Calculated properties

PET-MAD-S 1.6 (machine-learned potential) gives tetragonal ordered Sc₀.₆Ga₀.₂Al₀.₂N in I4mm, no. 107 (same cell size and shape as Sc₃InAlN₅) (remark: without LO-TO splitting) a highest-frequency Γ mode without LO–TO splitting of 730 cm-1.
PBEsol predicts that CaMg3H4As4 in P2 has a mass density of 3.159 g/cc, an average nearest-neighbor distance of 1.888 Å, a length of lattice vector a of 6.764 Å, a b-axis length of 4.597 Å, a unit cell dimension c of 7.079 Å and a conventional unit-cell parameter β of 95.66 °.
PET-MAD-S 1.6+D3(BJ) (machine-learned potential) gives BaSe2S in Cc (remark: doubtful: it relaxed to a cell whose proportions differ from the given one's by over 8%) a GH of 9.28 GPa, an E_Hill of 24.43 GPa, an isotropic Poisson ratio (VRH) of 0.316, a speed of sound (longitudinal, polycrystalline) of 2.876 km s⁻¹, a transverse acoustic velocity vT in polycrystalline form of 1.492 km s⁻¹ and a Debye temperature from elastic constants of 155.6 K.
PET-OMat-S (machine-learned potential) predicts that rhombohedral Pb₃Sn₂SeTe₄ in R3̄m, no. 166 (biaxially strained by +1.6% in the (112̄0) plane) has a lowest ω_opt(Γ) (< 0 if imaginary) of -38.47 cm-1.
HSE06 gives orthorhombic B₃PAsSb in Imm2, no. 44 (at 9 gigapascals) a calculated band-gap energy of 1.14 eV.
rVV10 predicts that 2H-vanadium diselenide has a formation energy from the elements of -0.64 eV/atom.
HSE06 gives orthorhombic Mg₂LaZnHg in Cmcm, no. 63 a volume of 24.5 Å³/atom.
BEEF-vdW predicts that tetragonal ordered Hf₀.₅Zr₀.₅IrAs in P4̄m2, no. 115 has a B0 of 153 GPa.